Simulation summary

## rock-salt magnesium selenide
r2SCAN+D3(BJ)-ATM results
volume per atom: 20.2 Å³ per atom

## Al<sub>2</sub>InGa<sub>9</sub>Se<sub>12</sub> in P31m, no. 157
PBE+D3(BJ) results
volume per atom: 25.2 Å³ per atom